Simulation summary

compound & space group & case & theory & remark & result \\
\hline
NaCu$_{2}$O$_{4}$ & P2/c & - & r²SCAN & - & average volume per atom 12 Å³/atom \\
HfIr5Ga2 & I4/mmm & - & GGA-PBEsol & - & E$_{form}$ -0.6 eV/atom \\
Fr$_{3}$WAsSe$_{3}$ & Pnma & (110) face & r²SCAN & perhaps lowered by a distortion & surface energy γ 0.2 J/m² \\
Rb$_{2}$ZnSiH$_{6}$ & R$\bar{3}$m & - & HSE & - & calculated smallest direct band-gap energy E$_{g}$,dir 4.43 eV \\